First-principles data

When ScAuTe2 (scandium gold telluride) (space group R-3m, rhombohedral) is calculated with PBEsol (remark: without LO-TO splitting), the highest zone-center phonon is 250 cm-1. We ran HSE06 on ordered Pb2SnSe0.5S0.5Te2 (space group Cm, monoclinic) (remark: doubtful: it includes the strain energy of another functional's geometry) and found that its energy of mixing from Pb2SnSeTe2 and Pb2SnSTe2 in the P3m1 structure is 0.455 meV/atom. When V5Pd intermetallic (space group Cmmm, orthorhombic) is calculated with LDA, the density of states within about 0.2 eV of the Fermi level is 0.872 states/eV per atom. We ran BLYP on Sc3Zn2Ga intermetallic (space group P-3m1, trigonal) (ε_biax = -1.6% in the (0001) plane) and found that its density of states within about 0.2 eV of the Fermi level is 0.817 states/eV per atom. We ran PBEsol on Ca2Al2S5 (calcium aluminum sulfide) (space group Ima2, orthorhombic) (remark: without LO-TO splitting) and found that its highest zone-center phonon is 452 cm-1. We ran HSE06 on BeZnCd4Te6 (space group Cm) and found that its bulk modulus is 44 GPa. When MoWGe4 (space group Cmmm) (at 3 GPa) is calculated with PBEsol, the volume is 15 Å³/atom. We ran PBEsol on CdZn2Te3 (cadmium zinc telluride) (space group Cmc21, orthorhombic) and found that its formation energy is -0.4 eV/atom. We ran LDA on WC-type molybdenum monocarbide (ε_biax = +1% in the (0001) plane) and found that its lowest optical phonon at the zone centre (negative if imaginary) is 551.8 cm⁻¹. When F3O3Rb3Te (space group R3, rhombohedral) is calculated with r2SCAN+D4, the formation energy is -2.2 eV/atom. When Ga3N2P (space group Cmc21, orthorhombic) (cell parameters taken from Ga3AsN2) is calculated with PET-MAD-S 1.6 (machine-learned potential), the lowest optical phonon at the zone centre (negative if imaginary) is 109.9 cm⁻¹. We ran HSE06 on BaAuSn intermetallic (space group P63/mmc, hexagonal) (+1.5% biaxial strain in (11-20), no Poisson relaxation) and found that its theoretical band gap is 0.0 eV.